First-principles data

r2SCAN+rVV10 predicts that the etch step (*Si)3CH + O(g) → (*Si)3C• + OH(g) (O• taking H) on H-saturated 4H-SiC(000-1), where each top C atom holds one H (0.98 nm² supercell) (remark: on the hexagonally stacked one of this polytype's two terraces) has a Bader charge of the reacting C atom at the transition state of -2.26 e, a Bader charge of the reacting H atom at the transition state of 0.18 e and a Bader charge of the reacting O atom at the transition state of -0.32 e.

r2SCAN+rVV10 predicts that the reaction Me* → CH2* + H* (ligand's decomposition on a metal; following CH4 → Me* + H) on Rh(111) surface, no adsorbates or surface termination groups (0.99 nm² supercell) (remark: r2SCAN+rVV10's magnetism here may be an artefact) has a Bader charge of the reacting C atom at the transition state of -0.34 e and a Bader charge of the reacting H atom at the transition state of 0.01 e.